Compound & Case & Method & Remark & Result \\
\hline
amorphous InGaZnO4 of low density (5.53 g/cm³) & O atom (bonded to 3 In and 1 Ga at 1.93 to 2.34 Å), defect-free, quenched sample 7 & r2SCAN with semicore states & such values missed their lab check; a learned potential made the glass & C_Q (e²qQ/h) of ¹⁷O -1.83 MHz \\
a-In–Ga–Zn–O with cation ratio In:Ga:Zn = 1:3:6 & O atom (bonded to 4 Zn at 1.93 to 2.15 Å), quenched sample no. 4, free of defects & LAK on r2SCAN geometries & such values missed their lab check; a learned potential made the glass; the sign means little, as η is near 1 & C_Q (e²qQ/h) of ¹⁷O -1.90 MHz \\
a-In–Ga–Zn–O with cation ratio In:Ga:Zn = 2:2:1 & O atom (bonded to 3 In and 1 Ga; 3.79 Å from the defect) at interstitial H (charge -1; as H on metal; nearest metals In at 1.8 Å, In at 1.9 Å, Ga at 2.7 Å, Ga at 3.2 Å and In at 3.4 Å) & r2SCAN & such values missed their lab check; a learned potential made the glass; usually not the lowest form at this charge & C_Q (e²qQ/h) of ¹⁷O -3.27 MHz; EFG asymmetry parameter η 0.81 \\
a-In–Ga–Zn–O with cation ratio In:Ga:Zn = 1:3:2 & O atom (bonded to 1 Ga and 2 Zn; 3.27 Å from the defect) at an O vacancy holding one H (charge -1; as H on metal; the missing O was bonded to 1 In, 1 Ga and 1 Zn; nearest metals Zn at 1.5 Å, Ga at 1.6 Å, In at 2.4 Å, Ga at 3.1 Å and Zn at 3.3 Å) & HSE06 on r2SCAN geometries & such values missed their lab check; a learned potential made the glass; the structure isn't a minimum in HSE06; metals trap two of the electrons, and in HSE06 such forms are almost never as stable as charge +1; the sign means little, as η is near 1 & C_Q (e²qQ/h) of ¹⁷O -3.70 MHz \\
a-In–Ga–Zn–O with cation ratio In:Ga:Zn = 10:1:1 & O atom (bonded to 3 In at 2.07 to 2.13 Å), quenched sample no. 3, free of defects & LAK on r2SCAN geometries & such values missed their lab check; a learned potential made the glass & C_Q (e²qQ/h) of ¹⁷O 3.37 MHz \\
amorphous InGaO_x (In/Ga = 1/2) & O atom (bonded to 1 In and 2 Ga at 1.84 to 2.19 Å), quenched sample no. 2, free of defects & r2SCAN & such values missed their lab check; a learned potential made the glass & C_Q (e²qQ/h) of ¹⁷O 4.97 MHz; EFG asymmetry parameter η 0.61 \\
amorphous GaZnO_x (Ga/Zn = 1/2) & O atom (bonded to 2 Ga and 1 Zn; 3.09 Å from the defect) at an O vacancy (charge 0; the missing O was bonded to 1 Ga and 2 Zn; nearest metals Zn at 1.4 Å, Ga at 1.5 Å, Zn at 2.2 Å, Ga at 3.2 Å and Ga at 3.5 Å) & LAK on r2SCAN geometries & such values missed their lab check; a learned potential made the glass & C_Q (e²qQ/h) of ¹⁷O 3.71 MHz \\
amorphous InZnO_x (In/Zn = 1/1) & O atom (bonded to 2 In and 2 Zn; 3.62 Å from the defect) at an O vacancy holding two H (charge +2; as one H on metal and a hydroxyl; the missing O was bonded to 4 In; nearest metals In at 1.9 Å, In at 2.2 Å, In at 2.3 Å, In at 2.3 Å and Zn at 3.5 Å) & r2SCAN & such values missed their lab check; a learned potential made the glass & C_Q (e²qQ/h) of ¹⁷O -4.50 MHz; EFG asymmetry parameter η 0.66 \\
amorphous In2O3 & O atom (of a hydroxyl; neighbours In at 2.31 Å (which has 6 O), In at 2.32 Å (6 O), In at 2.49 Å (6 O); H at 0.970 Å; 0.97 Å from the defect) at interstitial H (charge -1; as a hydroxyl; nearest metals In at 2.6 Å, In at 2.7 Å, In at 2.7 Å, In at 2.8 Å and In at 2.9 Å) & LAK on r2SCAN geometries & such values missed their lab check; a learned potential made the glass; it may ionize in a larger cell; metals trap two of the electrons, and in HSE06 such forms are almost never as stable as charge +1 & C_Q (e²qQ/h) of ¹⁷O -6.53 MHz; EFG asymmetry parameter η 0.03 \\